DFT results

Within r²SCAN, LiLa2FeO6 (space group R-3, #148) ((0001) biaxial strain, ε = +1.2%) is found to have an ε⊥ (normal to the (0001) plane) of -0.733 %. TiNb2CN2 (space group P-6m2, #187) was studied in GGA-PBEsol, where its (ρλ)_c equals 12.36 10⁻¹⁶ Ω m². Sc6InN7 (space group R-3m, #166) (under uniaxial strain of +2.25% in the [11-20] direction, other dimensions fixed) was studied in PET-OMat-S (machine-learned potential), where its E_strained − E_unstrained equals 6.821 meV per atom and its σ (uniaxial, tension positive) equals 8.082 GPa. PtNiCuAl (space group P4mm) was studied in GGA-PBEsol, where its unit cell dimension a equals 2.956 Å, its cell length c equals 5.730 Å, its mass density equals 11.42 g/cm³ and its mean nearest-neighbour distance equals 2.486 Å. ordered In0.5Ga0.5P (space group P-4m2, #115) was studied in MS2, where its mh* (harmonic average over directions) equals 0.218 m0. LaBi3O8 (space group Cm, #8) (+4.5% biaxial strain parallel to (100), zero out-of-plane strain) was studied in mBJ, where its computed min. direct gap equals 1.614 eV. Within AM05, Ta4AlGeC2 (space group P-6m2, #187) is found to have an E_f of -0.55 eV atom⁻¹. Ti4In2CO (space group P-3m1, #164) was studied in r²SCAN, where its V/N equals 14.7 Å³ per atom.